crystal	symmetry	method	result
BaSnSe2F	P4/nmm	HSE06	calculated E$_{g}$ (with SOC) 0.00 eV
Sc2CuSb	Amm2	r2SCAN	density of states at the Fermi level 0.68 per eV per atom